First-principles data

ordered InSe0.75S0.25 (space group P3m1, #156) by PET-MAD-S 1.6+D3(BJ) (machine-learned potential) -> Voigt–Reuss–Hill shear modulus 15.99 GPa, isotropic Young's modulus in the Voigt–Reuss–Hill (VRH) scheme 40.83 GPa, C11 72.18 GPa, C12 26.25 GPa, C13 13.35 GPa, C33 39.98 GPa